First-principles data

When GaAs, doped with 10^19.3 cm⁻³ Zn, grown at 720 °C with anion share 0 and 10^−1 bar of hydrogen, annealed at 550 °C is calculated with VASP (PBEsol), the log₁₀ of the valence-band hole concentration in cm⁻³ is 19.30, the decimal logarithm of the compensation charge density in cm⁻³ is 12.47 and the dopant chemical potential relative to saturation is -0.263 eV.